Calculated properties

Calculations on trigonal LiScS₂ (lithium scandium sulfide) (P3m1) (temperature: 300, grain: 20, mass of: Li, mass: 23.0) with Boltzmann equation in r²SCAN+rVV10, with Li's mass set to 23 yield a mean LTC at room temperature and 20 nm grain size from BTE calculations with the r2SCAN meta-GGA after changing one element's atomic mass of 3.06 W/(m K). Calculations on tetragonal AlBN₂ (P-4m2) (temperature: 300, grain: 20, mass of: B, mass: 27.0) with Boltzmann equation in r²SCAN, with B's mass set to 27 yield a mean LTC at room temperature and 20 nm grain size from BTE calculations with the r2SCAN meta-GGA after changing one element's atomic mass of 18.55 W/(m K). With Boltzmann equation in r²SCAN, with P's mass set to 14, we obtain for zinc-blende boron phosphide (F-43m) (temperature: 300, grain: 20, mass of: P, mass: 14.0) a mean LTC at room temperature and 20 nm grain size from BTE calculations with the r2SCAN meta-GGA after changing one element's atomic mass of 45.36 W/(m K). Calculations on CuAu-ordered GaAlN₂ (temperature: 300, grain: 20, mass of: Ga, mass: 27.0) with Boltzmann equation in r²SCAN, with Ga's mass set to 27 yield a mean LTC at room temperature and 20 nm grain size from BTE calculations with the r2SCAN meta-GGA after changing one element's atomic mass of 31.81 W/(m K).